Calculated properties

compound; symmetry; system; functional; remark; shortest Ge-Te distance (among the unstrained crystal's neighbours, at the highest stress) [Å]; longest Ge-Te distance (among the unstrained crystal's neighbours, at the highest stress) [Å]
germanium monotelluride; R3m; polar rhombohedral structure, in compression along [0001], other stresses relaxed; DFT (r2SCAN); past the first instability in r2SCAN; 2.97; 2.98